Calculations on a free-standing (110) slab, 0.64 nm thick, of cubic hafnium mononitride (No. 225) (4 atomic layers, 300 K, current along [1-10]) with PBEsol + non-self-consistent spin-orbit coupling on rescaled r2SCAN geometries (remark: not checked against measurements; functionals differ widely on its moments; very sensitive to the Fermi level; run without spin, though it may be magnetic) yield a ballistic conductance per width (Fermi level shifted by -0.2 eV) of 4.56 G₀/nm, a ballistic conductance per width (Fermi level shifted by -0.1 eV) of 4.27 G₀/nm, a ballistic conductance per width (Fermi level shifted by +0.1 eV) of 9.35 G₀/nm and a ballistic conductance per width (Fermi level shifted by +0.2 eV) of 10.8 G₀/nm.

With r2SCAN meta-GGA, we obtain for a free-standing (001) slab, 2.95 nm thick, of tetragonal niobium monoarsenide (No. 109) (20 atomic layers, unlike faces with the top one Nb-terminated, with 8.3 O atoms/nm² adsorbed in an ordered layer on the top face, 300 K, current along the more conductive in-plane <100> axis) (remark: not checked against measurements) a ballistic conductance per width of 6.24 G₀/nm, a ballistic conductance per cross-sectional area of 0.164 ×10¹⁵ S/m², a ratio to the bulk's ballistic conductance per area of 3.26 and a ratio to the bulk's conductivity (at the same constant relaxation time) of 2.87.